First-principles data

r²SCAN predicts that monoclinic MoInO4 (P21/c) has a mean nearest-neighbour (NN) distance of molybdenum for a coordination number of 6 of 1.968 angstrom.
r²SCAN gives the (11-20) hexagonal Mn4GaC2As surface (P-6m2) (5.8 Å film) (remark: doubtful: it includes the strain energy of another functional's geometry) a surface energy γ of 1.59 J m⁻².
BEEF-vdW predicts that B substituting for O (site 1 of 3) in gamma-Ti3O5 (C2/c) (1 in 20) has a near-Fermi-level density of states (DOS, window half-width ≈ 0.4 eV) of 0.563 states/eV per atom.
vdW-DF2 predicts that the neutral point defect Si_{Ge} (next to 2 Ge and 2 Sn) in orthorhombic SnGe2Si4 (Imm2) (28-atom cell, from the pure elements) (remark: doubtful: it includes the strain energy of another functional's geometry) has a defect formation energy of -0.04 eV.